The (11-20) surface of La2Sc3 (R-3m) (6.8 Å film) was studied in HSE06, where its N(E) within ~0.2 eV of EF equals 0.987 states/eV per atom.

Sn substituting for Al in Mn4AlGe (Pmc21) (1 in 4) was studied in rev-vdW-DF2 (remark: doubtful: the cells may differ in a second way, such as a distortion that only some of them made, so their differences needn't come from the stated change), where its N(E) within ~0.4 eV of EF equals 0.881 states/eV per atom, its spin polarization near the Fermi level equals -13.58 %, its cell spin magnetic moment equals 46.13 Bohr magnetons and its largest local magnetic moment (spin contribution) equals 2.998 Bohr magnetons.

The (11-20) facet of ordered Hg0.5Zn0.5Se0.5Te0.5 (P3m1) (4.3 Å thick film) was studied in HISS, where its theoretical band gap equals 2.97 eV.

Within revTPSS, Sc_{Yb} in antiperovskite OPbYb3 (dopant: Sc, 16.7%) is found to have a N(E) within ~0.4 eV of EF of 0.451 states/eV per atom.

Within PBEsol, In3Ga4P5As2 (R3m) (remark: doubtful: it relaxed to a cell whose proportions differ from the given one's by over 8%) is found to have a theoretical maximum gap around the Fermi energy of 0.248 eV and a theoretical electronic gap between occupied and empty levels of 0.248 eV.

Within r2SCAN, Cd_{Mg} in intermetallic MgIn7 (Fm-3m) (1 of 4 replaced) is found to have a substitution energy of 0.36 eV.

Within PBEsol+DMFT, In_{Nb} in intermetallic NbRh (P4/mmm) (dopant: In, 12.5%) is found to have a maximum long-time d-shell magnetic moment in the paramagnetic phase of 0.153 Bohr magnetons and a largest instantaneous d-electron local moment of 1.732 Bohr magnetons.

Within LDA, a neutral Hf vacancy in Hf2RuZn (P4/mmm) (32-atom cell) is found to have a N(E) within ~0.4 eV of EF of 0.532 states/eV per atom.

Ga substituting for Ge in Nb2BGe (P63/mmc) (1 in 8) was studied in optPBE-vdW (remark: doubtful), where its substitution energy equals 0.20 eV.

A nanosheet of Hf2S4Se2V (C2/m) (2L) was studied in HSE06+D3(BJ), where its magnetization M equals 0.11 μ_B/atom.

Within PBEsol, Y_{Bi}× in BiGe2Y2 (P4/mbm) (supercell size: 30 atoms, reference: pure elements) is found to have a formation energy of -1.10 eV.

V_{Cs}× in CsSnSb (cesium tin antimonide) (C2/m) (simulation box of 36 atoms) was studied in HSE06, where its N(E) within ~0.4 eV of EF equals 0.168 states/eV per atom.

PdCuBr6 (palladium copper bromide) (C2/m) was studied in PBEsol+DMFT, where its maximum long-time d-shell magnetic moment in the paramagnetic phase equals 0.027 Bohr magnetons, its largest instantaneous d-electron local moment equals 1.003 Bohr magnetons and its quasiparticle mass enhancement equals 1.004.

intermetallic WCo5Pt6 (Cmmm) was studied in PBEsol, where its compression modulus equals 262 GPa.

Within PBEsol, intermetallic Ba3Sr3AgZn2 (P31m) is found to have a N(E) within ~0.4 eV of EF of 1.271 states/eV per atom.

The (010) facet of intermetallic Sc2Ru3Al (Cmmm) (6.6 Å thick film) was studied in LDA (remark: doubtful), where its N(E) within ~0.2 eV of EF equals 1.220 states/eV per atom.

Within HISS, AsCuK2PRb3 (R3m) is found to have an electron band mass of 0.23 m_0.

intermetallic ZrTiPd (I4mm) was studied in EAM (force field) (remark: doubtful: it relaxed to a cell whose proportions differ from the given one's by over 8%), where its stiffness matrix element C44 equals 67.82 GPa, its ν_VRH equals 0.412, its polycrystalline P-wave velocity equals 4.952 km/s, its vt (polycrystal) equals 1.915 km/s and its θD from elastic constants equals 242.9 K.

A neutral H interstitial in AuAg14Zn (Amm2) (32-atom cell, from the pure elements) was studied in PBEsol, where its formation energy equals 0.52 eV.

Bi_{Ge} in GeO8TiZr2 (P2) (1 of 4 replaced) was studied in PBEsol, where its cell spin magnetic moment equals 1 Bohr magnetons and its largest local magnetic moment (spin contribution) equals 0.140 Bohr magnetons.

Within PBEsol, AuInBi (P3m1) is found to have a N(E) within ~0.4 eV of EF of 0.392 states/eV per atom.

AsBa2GaP (Pmmn) was studied in r2SCAN, where its cell parameter a equals 4.538 Å, its cell parameter along the b axis equals 8.596 Å, its lattice parameter c equals 7.962 Å, its ρ equals 4.814 g/cm^3, its average nearest-neighbor distance equals 2.802 Å and its smallest interatomic separation equals 2.419 Å.

Within r2SCAN, the (11-20) surface of Ti3VCN3 (R3m) (4.4 Å film) is found to have a work function Φ of 3.48 eV.

Within r2SCAN, intermetallic CoNi3Cu3 (Imm2) is found to have a cell volume per atom of 10.9 A^3/atom.